Computed values

compound  symmetry  system  method  result
zinc-blende GaAs  F-43m  +0.75% biaxial strain in the (001) plane  rSCAN  strain energy Es 0.948 meV/atom; direction-averaged in-plane stress σip (positive for tension) 0.914 GPa
A15 trivanadium silicide  #223  (001)-plane biaxial strain: +1.5%, cell clamped out of plane  SevenNet-0 (machine-learned potential)  strain energy Es 7.617 meV/atom; direction-averaged in-plane stress σip (positive for tension) 6.003 GPa
HfZrN2O  Cm  +3% biaxial strain in the (010) plane  MACE-MPA-0 (machine-learned potential)  strain energy Es 23.91 meV/atom; direction-averaged in-plane stress σip (positive for tension) 10.01 GPa
Cu2CoSnS4 (copper cobalt tin sulfide)  #42  (001)-plane biaxial strain: +2%, cell clamped out of plane  PET-OMat-S+D3(BJ) (machine-learned potential)  strain energy Es 8.308 meV/atom; direction-averaged in-plane stress σip (positive for tension) 3.385 GPa
PtNiSi2  Pmn21  -1% biaxial strain in the (001) plane  PET-MAD-S 1.6 (machine-learned potential)  strain energy Es 1.931 meV/atom; direction-averaged in-plane stress σip (positive for tension) -2.371 GPa
WPt  #123  -4.5% uniaxial deformation along [110]  EAM (force field)  strain energy Es -2.683 meV/atom; uniaxial stress (tension positive) 1.641 GPa
Si3Ge2Sn  #156  +2.25% uniaxial deformation along [1-100]  DFT (LDA)  strain energy Es 3.815 meV/atom; uniaxial stress (tension positive) 2.682 GPa
24R-silicon carbide  #160  (0001)-plane biaxial strain: +3%, cell clamped out of plane  PET-OMAD-S (machine-learned potential)  strain energy Es 31.53 meV/atom; direction-averaged in-plane stress σip (positive for tension) 15.27 GPa